Calculated properties

According to DFT (r2SCAN), an O atom (bonded to 2 In and 2 Zn; 3.53 Å from the defect) at an O vacancy (charge 0; the missing O was bonded to 2 In, 1 Ga and 1 Zn; nearest metals In at 2.0 Å, In at 2.1 Å, Ga at 2.4 Å, Zn at 2.4 Å and In at 3.2 Å) in amorphous InGaZnO4 (remark: such values missed their lab check; a learned potential made the glass) has a ¹⁷O quadrupole coupling constant (C_Q) of -2.49 MHz and a η (EFG) of 0.66.